Simulation summary

cubic Co3Al3Si4 [Im-3m, No. 229] was studied in r2SCAN, where its average partial charge on cobalt by Bader partitioning equals -2.22 e, its average partial charge on aluminum by Bader partitioning equals 1.78 e and its average partial charge on silicon by Bader partitioning equals 0.34 e.
tetragonal La2GeSe [P4/mmm, No. 123] was studied in r2SCAN+rVV10, where its average partial charge on lanthanum by Bader partitioning equals 1.56 e, its average partial charge on germanium by Bader partitioning equals -1.71 e and its average partial charge on selenium by Bader partitioning equals -1.41 e.
orthorhombic PuHfO3 [Pnma, No. 62] was studied in r2SCAN+U, where its average partial charge on plutonium by Bader partitioning equals 1.65 e, its average partial charge on hafnium by Bader partitioning equals 2.60 e and its average partial charge on oxygen by Bader partitioning equals -1.42 e.
Within r2SCAN+rVV10, triclinic Li2C2O2N8·4H2O [P-1, No. 2] is found to have an average partial charge on lithium by Bader partitioning of 0.91 e, an average partial charge on carbon by Bader partitioning of 1.05 e, an average partial charge on oxygen by Bader partitioning of -1.08 e, an average partial charge on nitrogen by Bader partitioning of -0.30 e and an average partial charge on hydrogen by Bader partitioning of 0.62 e.
Within r2SCAN, BaVO2(AsO4) [P21/c] is found to have an average partial charge on barium by Bader partitioning of 1.71 e, an average partial charge on vanadium by Bader partitioning of 2.31 e, an average partial charge on arsenic by Bader partitioning of 2.81 e and an average partial charge on oxygen by Bader partitioning of -1.14 e.
RaCo2(PO4)2 [R-3] was studied in r2SCAN+U, where its average partial charge on radium by Bader partitioning equals 1.74 e, its average partial charge on cobalt by Bader partitioning equals 1.46 e, its average partial charge on phosphorus by Bader partitioning equals 3.85 e and its average partial charge on oxygen by Bader partitioning equals -1.54 e.
monoclinic Y8Al3Ge9 [C2/m, No. 12] was studied in r2SCAN, where its average partial charge on yttrium by Bader partitioning equals 1.57 e, its average partial charge on aluminum by Bader partitioning equals 0.53 e and its average partial charge on germanium by Bader partitioning equals -1.57 e.
Within r2SCAN, monoclinic Sr2GdRuO6 [C2/m, No. 12] is found to have an average partial charge on strontium by Bader partitioning of 1.63 e, an average partial charge on gadolinium by Bader partitioning of 2.09 e, an average partial charge on ruthenium by Bader partitioning of 2.15 e and an average partial charge on oxygen by Bader partitioning of -1.25 e.
orthorhombic Co3Ir [Pnma, No. 62] was studied in r2SCAN, where its average partial charge on cobalt by Bader partitioning equals 0.22 e and its average partial charge on iridium by Bader partitioning equals -0.65 e.
BaCuP [P-6m2] was studied in r2SCAN, where its average partial charge on barium by Bader partitioning equals 1.29 e, its average partial charge on copper by Bader partitioning equals -0.02 e and its average partial charge on phosphorus by Bader partitioning equals -1.28 e.
Mg11Ni4In9 [Cmmm] was studied in r2SCAN, where its average partial charge on magnesium by Bader partitioning equals 1.49 e, its average partial charge on nickel by Bader partitioning equals -1.67 e and its average partial charge on indium by Bader partitioning equals -1.08 e.
Within r2SCAN, monoclinic Cs3Au3Tl [C2/m, No. 12] is found to have an average partial charge on cesium by Bader partitioning of 0.72 e, an average partial charge on gold by Bader partitioning of -0.76 e and an average partial charge on thallium by Bader partitioning of 0.13 e.
Within r2SCAN+rVV10, monoclinic AgTeO2F [P21/m, No. 11] is found to have an average partial charge on silver by Bader partitioning of 0.76 e, an average partial charge on tellurium by Bader partitioning of 2.38 e, an average partial charge on oxygen by Bader partitioning of -1.19 e and an average partial charge on fluorine by Bader partitioning of -0.76 e.
monoclinic Cs6Au2I3Br [C2/m, No. 12] was studied in r2SCAN+rVV10, where its average partial charge on cesium by Bader partitioning equals 0.81 e, its average partial charge on gold by Bader partitioning equals -0.79 e, its average partial charge on iodine by Bader partitioning equals -0.81 e and its average partial charge on bromine by Bader partitioning equals -0.84 e.
cubic Sm3Co4Ge13 [Pm-3n, No. 223] was studied in r2SCAN, where its average partial charge on samarium by Bader partitioning equals 1.52 e, its average partial charge on cobalt by Bader partitioning equals -0.39 e and its average partial charge on germanium by Bader partitioning equals -0.23 e.
Within r2SCAN, monoclinic Na2TlRhO4 [P2/m, No. 10] is found to have an average partial charge on sodium by Bader partitioning of 0.87 e, an average partial charge on thallium by Bader partitioning of 1.43 e, an average partial charge on rhodium by Bader partitioning of 1.32 e and an average partial charge on oxygen by Bader partitioning of -1.12 e.
Within r2SCAN, orthorhombic PrMnSi2 [Cmcm, No. 63] is found to have an average partial charge on praseodymium by Bader partitioning of 1.45 e, an average partial charge on manganese by Bader partitioning of 0.31 e and an average partial charge on silicon by Bader partitioning of -0.88 e.
Within r2SCAN+U, triclinic CuNi9O10 [P-1, No. 2] is found to have an average partial charge on copper by Bader partitioning of 1.17 e, an average partial charge on nickel by Bader partitioning of 1.29 e and an average partial charge on oxygen by Bader partitioning of -1.28 e.
Within r2SCAN, cubic Zr9Co7In14 [Fm-3m, No. 225] is found to have an average partial charge on zirconium by Bader partitioning of 1.40 e, an average partial charge on cobalt by Bader partitioning of -1.17 e and an average partial charge on indium by Bader partitioning of -0.32 e.
Within r2SCAN, orthorhombic Ca4PtSn3 [Pmm2, No. 25] is found to have an average partial charge on calcium by Bader partitioning of 1.38 e, an average partial charge on platinum by Bader partitioning of -1.92 e and an average partial charge on tin by Bader partitioning of -1.19 e.
Within r2SCAN, tetragonal VFeRhIr [I-4m2, No. 119] is found to have an average partial charge on vanadium by Bader partitioning of 1.25 e, an average partial charge on iron by Bader partitioning of 0.53 e, an average partial charge on rhodium by Bader partitioning of -0.65 e and an average partial charge on iridium by Bader partitioning of -1.13 e.
nitromagnesite (Mg(NO3)2·6H2O) was studied in r2SCAN+rVV10, where its average partial charge on nitrogen by Bader partitioning equals 0.91 e, its average partial charge on hydrogen by Bader partitioning equals 0.64 e, its average partial charge on magnesium by Bader partitioning equals 1.79 e and its average partial charge on oxygen by Bader partitioning equals -0.94 e.
Within r2SCAN, orthorhombic Ni6Co3S8 [Imm2, No. 44] is found to have an average partial charge on nickel by Bader partitioning of 0.48 e, an average partial charge on cobalt by Bader partitioning of 0.67 e and an average partial charge on sulfur by Bader partitioning of -0.62 e.
cubic Ti3AgN [Pm-3m, No. 221] was studied in r2SCAN, where its average partial charge on titanium by Bader partitioning equals 1.35 e, its average partial charge on silver by Bader partitioning equals -1.97 e and its average partial charge on nitrogen by Bader partitioning equals -2.07 e.